orthorhombic CaNbO₃ by r²SCAN+rVV10 => average volume per atom 12.1 Å3/atom
ErCuW₂O₈ [P1̄, triclinic] by DFT-r2SCAN => average volume per atom 12.7 Å3/atom